{"formula": "Rb2B10O14(OH)4·H2O", "sg": "P-1", "xc": "r2SCAN + SOC", "spin-orbit-induced spin splitting in the valence band [meV]": 0.00, "linear-in-k valence-band spin-splitting parameter [eV Å]": 0.00, "conduction-band spin splitting [meV]": 0.00, "conduction-band spin-splitting coefficient α [eV Å]": 0.00}